First-principles data

crystal, case, functional, remark, result
P21/c monoclinic phase of Hf0.5Zr0.5O2 with La dopants on 12.5% of cation sites and W co-dopants on 6.25%, "no applied stress, one SQS realization with cell contents Hf13Zr13La4W2O64", r²SCAN+rVV10, the monoclinic phase is strongly distorted, mean Born effective charge on La atoms 4.30 e; mean Born effective charge on Hf atoms 5.29 e; mean Born effective charge on Zr atoms 5.33 e; mean Born effective charge on W atoms 7.26 e; mean Born effective charge on O atoms -2.65 e
tetragonal (P42/nmc) phase of ZrO2 with cation-site La on 3.12% of cation sites and anion-site Cl on 1.56% of anion sites, "no applied stress, one SQS realization with cell contents Zr31LaO63Cl", r²SCAN+rVV10, "the tetragonal cell is distorted, and is tetragonal only on average", mean Born effective charge on La atoms 4.25 e; mean Born effective charge on Zr atoms 5.41 e; mean Born effective charge on O atoms -2.71 e; mean Born effective charge on Cl atoms -1.26 e